Calculated properties

With r2SCAN, we obtain for a neutral P-site vacancy (3-fold site) in InAgBaP2 (space group C2/m, #12) (30 atoms/cell) a mean outward shift of the defect site's first shell of neighbours of -0.168 Å and a largest shift of a host atom of 0.237 Å.
Calculations on a sheet of CdI2-type silicon disulfide (space group P-3m1, #164) (1 monolayer) with LDA yield a cleavage energy of 0.15 J/m².
Calculations on a neutral Rh-site vacancy (next to 3 Ga and 6 Pu) in GaRhPu (space group P31m, #157) (27 atoms/cell) with PBEsol (remark: not the ground state) yield a density of states within about 0.4 eV of the Fermi level of 2.207 states/eV per atom, a spin polarisation near the Fermi level of 69.66 %, a net spin moment of the cell of 46.33 μB and a largest spin moment on one atom of 4.738 μB.
With r2SCAN, we obtain for Hg replacing Al (11-fold site) in Al3Cu2 (space group P-3m1, #164) (1/18 substitution) a lattice constant a of 4.123 Å, a lattice constant c of 5.001 Å, a mean distance from the doped site to its 11 nearest neighbours of 2.789 Å and a change in volume per atom of 1.364 %.
With SG4, we obtain for Cd substituting for Mg in Ca2MgZn3 (space group P63/mmc) (1 in 6) a density of states within about 0.4 eV of the Fermi level of 0.534 states/eV per atom.
Calculations on Ag replacing Nb in Au2Nb (space group P6/mmm, #191) (1/9 substitution) with r2SCAN+SOC yield a density of states within about 0.4 eV of the Fermi level of 0.386 states/eV per atom.
With SCAN+rVV10, we obtain for a neutral Ga vacancy in a sheet of GaBNP (32-atom cell) a theoretical widest gap near the Fermi level of 0.535 eV and a theoretical gap between filled and empty levels of 0.000 eV.
With r2SCAN, we obtain for a neutral C interstitial in Mo7Ta (space group P4/mmm, #123) (32 atoms/cell) a largest shift of a host atom of 0.326 Å.
Calculations on the Cd2MgS2Te (11-20) surface (space group P3m1, #156) (thickness t = 8.5 Å) with r2SCAN yield a surface energy of 0.33 J/m².
Calculations on TiMn2Ag2Se6 (space group P-31m, #162) with r2SCAN yield a lattice constant a of 6.455 Å, a lattice constant c of 6.499 Å, a density of 5.999 g/cm³, a mean distance to the nearest neighbour of 2.621 Å and a mean distance from Ag to its 6 nearest neighbours of 2.815 Å.
With PBEsol, we obtain for Al3CuIr3 (space group Cm, #8) a lattice constant a of 4.794 Å, a lattice constant b of 2.761 Å, a lattice constant c of 14.82 Å, a density of 12.28 g/cm³, a mean distance to the nearest neighbour of 2.579 Å and a mean distance from Ir to its 12 nearest neighbours of 2.702 Å.
Calculations on a sheet of PtSn2S4Se2 (space group Cm, #8) (2-layer-thick film) with HISS yield a theoretical band gap of 2.10 eV.